With DFT (PBEsol), we obtain for BaSrHfTiO6 (space group Pmmm) an average volume per atom of 13.1 Å³ per atom.
Calculations on Br1 Ga1 S1 (space group Pmmn) ([010] axis strained uniaxially by -1.2%) with DFT-LDA yield an average volume per atom of 21.9 Å³ per atom.